Computed values

RbCsZn2P2 (#164) by r2SCAN+rVV10 => cell volume per atom 27 A^3/atom
ZrTi2Se6 (P-3m1), -3.6% uniaxial strain along [1-100] by rVV10 => lowest optical phonon frequency at Γ (imaginary shown as negative) 23.60 1/cm
fluorite-type NiSi2, +2.4% biaxial strain parallel to (111) by LDA (remark: without LO-TO splitting) => maximum zone-center phonon frequency (no LO-TO splitting) 337 1/cm
InSnSb2 (#166) by PBEsol (remark: without LO-TO splitting) => maximum zone-center phonon frequency (no LO-TO splitting) 121 1/cm
ZrHfS3Te (#156), +0.5% biaxial strain parallel to (0001) by HSE06 => theoretical VBM–CBM gap 0.0 eV
Ti5Ga (#65), uniaxial strain ε = +1% along [001] by HSE06 => DOS near E_F (about ±0.2 eV) 0.886 states/eV per atom
KSnSeS2 (#1) by r²SCAN => cell volume per atom 29 A^3/atom
La3In2Si (#164) by r²SCAN => DOS near E_F (about ±0.2 eV) 0.469 states/eV per atom, directionally averaged bare plasma frequency 3.003 eV, Drude ħω_p (ab-plane component) 2.881 eV, bare c-axis plasma frequency ω_p,c 3.234 eV, mean ρ_0 × λ over crystal directions 28.20 10⁻¹⁶ Ω m², ρ_0λ within the basal plane 29.56 10⁻¹⁶ Ω m²
AgAlCOCl4 (#2) by MACE-MPA-0+D3(BJ) (machine-learned potential) => bulk elastic modulus 6 GPa
Zn3Si2GeP6 (#5) by vdW-DF3-opt2 => cell volume per atom 19 A^3/atom
GaAl3P3As (Pm) by PET-OMAD-S (machine-learned potential) => G_H 40.73 GPa, VRH-averaged elastic modulus E 104.0 GPa, polycrystalline Poisson's ratio ν (Hill average) 0.276, hardness (Vickers, empirical estimate) 6.150 GPa, isotropic aggregate V_P 6.462 km s⁻¹, transverse acoustic velocity v_T in polycrystalline form 3.594 km s⁻¹
Ta2NbRu (#123) by PBEsol => DOS near E_F (about ±0.2 eV) 0.504 states/eV per atom, average v_F 5.599 10⁵ m/s
Ba3In2O6 (I4/mmm), +2% biaxial strain in the (110) plane by r²SCAN => static dielectric constant 26
CoSnCl5F (P1), at 1 GPa by PBEsol+U => magnetization M 0.4 Bohr magnetons per atom
AgS2 (#9) by HSE06 => theoretical VBM–CBM gap 2.5 eV
PdAuIn (#74) by PET-OMat-S (machine-learned potential) => lowest optical phonon frequency at Γ (imaginary shown as negative) 27.38 1/cm